Calculated properties

* Zr36SiO36 [#8]: DFT-PBEsol mass per unit volume 6.95 g/cm³, formation energy ΔE_cp relative to the most competing phases 71 meV atom⁻¹, total DOS at the Fermi energy 0.06 per eV per atom
* Lu2BiO2 [#139]: r2SCAN+rVV10 mass per unit volume 10.49 g/cm³, formation energy ΔE_cp relative to the most competing phases -59 meV atom⁻¹, cohesive energy (E_coh) 6.40 eV/atom, total DOS at the Fermi energy 0.11 per eV per atom
* CoNi9 [#63]: DFT-r2SCAN mass per unit volume 9.19 g/cm³, total DOS at the Fermi energy 1.12 per eV per atom
* Li2Ca2IF5 [#129]: DFT-r2SCAN mass per unit volume 3.54 g/cm³, formation energy ΔE_cp relative to the most competing phases 37 meV atom⁻¹, cohesive energy (E_coh) 4.72 eV/atom
* Nb4CH3S8 [#160]: vdW-DF3-opt2 mass per unit volume 3.68 g/cm³, formation energy ΔE_cp relative to the most competing phases 39 meV atom⁻¹, total DOS at the Fermi energy 0.33 per eV per atom
* Be4AlSi2C4N [#156]: DFT-r2SCAN mass per unit volume 2.92 g/cm³, formation energy ΔE_cp relative to the most competing phases 59 meV atom⁻¹, cohesive energy (E_coh) 5.73 eV/atom
* Ba3Ti3O6(BO3)2 [#189]: DFT-r2SCAN mass per unit volume 4.99 g/cm³, formation energy ΔE_cp relative to the most competing phases 14 meV atom⁻¹, cohesive energy (E_coh) 6.55 eV/atom
* WB2O6 [#18]: r2SCAN+U+rVV10 mass per unit volume 4.70 g/cm³, formation energy ΔE_cp relative to the most competing phases 69 meV atom⁻¹
* FeAl(AsO4)2 [#12]: r2SCAN+U mass per unit volume 4.51 g/cm³, formation energy ΔE_cp relative to the most competing phases 19 meV atom⁻¹
* SbO(SO4)F [#14]: r2SCAN+rVV10 mass per unit volume 4.34 g/cm³, formation energy ΔE_cp relative to the most competing phases 29 meV atom⁻¹, cohesive energy (E_coh) 4.13 eV/atom
* CuTiS2 [#160]: optB86b-vdW mass per unit volume 4.49 g/cm³, formation energy ΔE_cp relative to the most competing phases 60 meV atom⁻¹, total DOS at the Fermi energy 0.53 per eV per atom
* Sb(SeO3)F3 [#2]: vdW-DF-cx mass per unit volume 4.05 g/cm³, formation energy ΔE_cp relative to the most competing phases -17 meV atom⁻¹